{"compound": "Mo(NMe2)4 adsorbed on amorphous HfO2 with 6.7 OH per nm²", "system": "molecular adsorption, coverage 0.84 nm⁻²", "method": "r2SCAN+rVV10", "remark": "a lower magnetic state wasn't used; one small patch, and a learned potential made the glass; at best metastable, as a reacted form is lower in r2SCAN+rVV10", "shortest bond from adsorbate N to surface Hf [Å]": 2.38, "shortest bond from adsorbate Mo to surface O [Å]": 2.19, "shortest hydrogen bond (O-H···N, from the surface's H to the acceptor) [Å]": 1.62, "largest change in Mo-N bond length on adsorption [Å]": 0.284, "largest change in C-N bond length on adsorption [Å]": 0.023}